First-principles data

[DFT-r2SCAN] Y8NiSe4S3 (space group R-3m): volume per atom = 23 A^3/atom
[DFT-r2SCAN] InGa₁₄Al (space group Amm2): volume per atom = 18 A^3/atom
[DFT-r2SCAN] Ra₃Cr₂H₁₂ (space group P-3m1): volume per atom = 15 A^3/atom
[r²SCAN+rVV10] K₃BaI₄ (space group P6₃/mmc): volume per atom = 43 A^3/atom
[DFT-r2SCAN] Ru₄Ga₃Ge (space group Pmmm): volume per atom = 13 A^3/atom
[DFT-r2SCAN] Heusler Ru₂TiAl (space group Fm-3m): volume per atom = 14 A^3/atom
[DFT-r2SCAN] Sc₅HfIn₂ (space group Pbam): volume per atom = 23 A^3/atom
[DFT-r2SCAN] Th₂AlSi₂ (space group Immm): volume per atom = 22 A^3/atom
[DFT-r2SCAN] ScCo₃Ga₂ (space group P6/mmm): volume per atom = 14 A^3/atom
[DFT-r2SCAN] La2Rh4GaSi3 (space group P-4m2): volume per atom = 18 A^3/atom
[DFT-r2SCAN] La₂Au₃ (space group Cmcm): volume per atom = 26 A^3/atom
[r²SCAN+rVV10] Zr₂NbTe₄ (space group C2/m): volume per atom = 27 A^3/atom
[r²SCAN+U+rVV10] Tl₂MnCl₃F (space group Immm): volume per atom = 24 A^3/atom
[r²SCAN+U] NaPuF₅ (space group P-1): volume per atom = 14 A^3/atom
[DFT-r2SCAN] La₂PdAu₃Si₄ (space group P-4m2): volume per atom = 19 A^3/atom
[r²SCAN+rVV10] Sr8Pd2P (space group C2/m): volume per atom = 41 A^3/atom
[DFT-r2SCAN] Ba₆Ca (space group R-3m): volume per atom = 62 A^3/atom
[r²SCAN+rVV10] RbAgPaSe3 (space group Cmcm): volume per atom = 29 A^3/atom
[DFT-r2SCAN] YMgRh₂Si₂ (space group P-3m1): volume per atom = 17 A^3/atom
[DFT-r2SCAN] La₂Ni₁₆Cu (space group R3m): volume per atom = 13 A^3/atom
[r²SCAN+rVV10] FrSnSb (space group P6₃mc): volume per atom = 42 A^3/atom
[r²SCAN+rVV10] C7H5IO (space group P212121): volume per atom = 12 A^3/atom
[DFT-r2SCAN] Rh₆IrZn (space group P4/mmm): volume per atom = 14 A^3/atom
[DFT-r2SCAN] NbCo₂Ni (space group P4/mmm): volume per atom = 12 A^3/atom
[r²SCAN+U] Sc₂Ti₄O₉ (space group Cc): volume per atom = 11 A^3/atom
[DFT-r2SCAN] Sc₅Sn₄ (space group P6₃/mcm): volume per atom = 23 A^3/atom
[DFT-r2SCAN] SrHf(PO₄)₂ (space group P-3): volume per atom = 14 A^3/atom
[r²SCAN+rVV10] Rb2Bi2NpS6 (space group C2/m): volume per atom = 30 A^3/atom
[DFT-r2SCAN] Pd₂Ge (space group I4/mmm): volume per atom = 16 A^3/atom
[DFT-r2SCAN] NaSnBrF₂ (space group P2₁/m): volume per atom = 21 A^3/atom
[DFT-r2SCAN] V₄FeRu₅ (space group P4/mmm): volume per atom = 13 A^3/atom
[DFT-r2SCAN] Ca3PdSi3 (space group Cmcm): volume per atom = 21 A^3/atom